Calculated properties

compound & space group & system & functional & Voronoi spin population of the atom [electrons] \\
\hline
diamond cubic Si & #227 & niobium substitutional (Nb$_\text{Si}$), charge 0, spin 1/2, about D2d symmetry, nucleus: Si with 4 Si at 2.34 to 2.36 Å, 3.88 Å from the atom with the most spin, mean of 8 alike & DD-PBE0 on HSE06 geometries & 0.011 \\